Cl_O defect in a-In-Ga-Zn-O with a cation ratio of In:Ga:Zn = 5:1:6, where the host O had one 1.82 Å bond to Ga and two bonds to In of 2.13 and 2.19 Å
functional: HSE06 (relaxed in HSE06)
remark: a learned potential made the glass; not checked against measurements; one site in one model; the ion has left its site, so it's more like an interstitial near a neutral vacancy; includes a lasting rearrangement of the glass
E$_{c}$ − ε(+/-): -1.17 eV

gaseous GeCl2(PH3), name: dichloro(phosphine)germanium
functional: G0W0@ωB97X-D3(BJ)//ωB97X-D3(BJ)
ionization energy of occupied level 1, counted from the highest, degenerate levels grouped: 9.3 eV
ionization energy of occupied level 2, counted from the highest, degenerate levels grouped: 10.7 eV
ionization energy of occupied level 3, counted from the highest, degenerate levels grouped: 11.2 eV
ionization energy of occupied level 4, counted from the highest, degenerate levels grouped: 11.9 eV
ionization energy of occupied level 5, counted from the highest, degenerate levels grouped: 12.6 eV
ionization energy of occupied level 6, counted from the highest, degenerate levels grouped: 12.8 eV

hydroxylated monoclinic HfO2(-111), with 2.3 terminal OH and 2.3 bridging OH per nm², C atom (bonded to 3 H and N) of intact adsorbed MeNH2, coverage 0.76 per nm²
functional: r²SCAN ΔSCF on r²SCAN+rVV10 geometries
remark: not checked against measurements
core-level C 1s binding-energy shift (relative to C bonded to 3 H and N in gaseous MeNH2): -0.39 eV
initial-state part of the C 1s shift (relative to C bonded to 3 H and N in gaseous MeNH2): 0.96 eV
final-state (screening) part of the C 1s shift (relative to C bonded to 3 H and N in gaseous MeNH2): -1.35 eV

SiH3(NMe2) adsorbed on Cu(100), with half a layer of Cl in fourfold hollows (c(2×2)), molecularly adsorbed at 0.99 per nm²
functional: r²SCAN+rVV10
shortest adsorbate-surface H(ads)···Cl(surf) contact (non-bonded): 2.88 Å

Si–N bond cleavage by F⁻ in the silicon nitride cluster model Si(OH)$_{3}$-NHSiH$_{3}$ in aqueous solution, 6 added explicit waters, c(etchant) = 1 mol/L, along the associative path
functional: ωB97M-V/SMD//B3LYP-D4
remark: this method missed its lab check; ωB97M-V's Si-N barriers are far below those from measured etch rates
Δ‡G at 25 °C (greatest increase from the reactants or any preceding local minimum): 47.8 kJ mol⁻¹
lg(k/s⁻¹) per bond from Eyring theory at 25 °C and c(etchant) = 1 mol/L: 4.4
log_10 of the per-bond second-order Eyring rate constant (M⁻¹ s⁻¹) at 25 °C in the dilute limit: 4.4

MgO [Fm$\bar{3}$m, cubic], carbon atom occupying an oxygen lattice site (C$_\text{O}$), total magnetization (μB): 3 for q = +1, 2 for q = 0
functional: HISS
remark: this method missed its lab check
ε(+/0) − E$_{v}$: 3.10 eV
E$_{c}$ − ε(+/0): 4.71 eV

BN [F-43m], (111) surface, 18.8 Å slab, with a stepped cut in a cell of 5.11 × 5.11 Å at 60°, on one of the slab's two faces, for the B atom 0.08 Å below the outermost atom
functional: r²SCAN
remark: may depend on the slab's thickness; the slab has begun to turn into another phase
q$_{Bader}$: 2.27 e
closest B-N contact: 1.453 Å

amorphous Ga-Zn-O with Ga:Zn = 1:1, O atom (bonded to 2 Ga and 1 Zn; 3.20 Å from the defect) at an O vacancy (charge 0; the missing O was bonded to 2 Ga and 1 Zn; nearest metals Ga at 1.5 Å, Ga at 1.7 Å, Zn at 2.5 Å, Ga at 3.5 Å and Ga at 3.8 Å)
functional: r²SCAN
remark: not checked against measurements; a learned potential made the glass; with the core hole its sign may differ
initial-state ΔBE(O 1s) vs. the O mean in the defect-free film: 0.10 eV
O 1s BE shift (initial state only, same atom, defective minus pristine): -0.14 eV